Calculated properties

| compound | symmetry | system | experiment | theory | calculated bandgap energy [eV] |
|---|---|---|---|---|---|
| B2 N1 P1 | Cmm2, No. 35 | at 2 GPa | - | GFN1-xTB (tight binding) | 0.70 |
| In6Ga2Te7S | Amm2 | at 3 GPa | - | LDA | 0.00 |
| Ruddlesden–Popper Ba3Zr2O7 | - | - | - | PBE | 3.22 |
| Li2NbBiO6 | R3 | - | - | PBE | 1.48 |
| Ba1 O6 Sn1 Zr2 | P4/mmm, No. 123 | on the lattice of SrSnZr2O6 | - | HSE06@PBE | 4.29 |
| In1 N2 Y1 | R-3m, No. 166 | - | - | HSE06@PBE | 2.76 |
| N2 Si1 Zn1 | P-6m2, No. 187 | at 12 GPa | - | r2SCAN+D3(BJ) | 0.00 |
| willemite-II Si3N4 | I-43d | +1% biaxial strain in the (111) plane, other dimensions held | unstrained Si3N4 (amorphous): band gap 5.0 eV (298 K) | HSE06@PBE | 5.42 |
| Ag1 Bi1 S2 | R-3m, No. 166 | - | Ag1 Bi1 S2 (phase not stated): band gap 0.9 eV (reflectivity) | PBEsol | 1.01 |
| Ge1 Sn1 | Fm-3m, No. 225 | - | - | PW91 | 0.00 |
| As2 In6 P3 Sb1 | P-4m2, No. 115 | -3.6% uniaxial strain along [110] | - | PBEsol | 0.00 |
| HgZnSn2O6 | R3 | - | - | HSE06@PBE | 2.00 |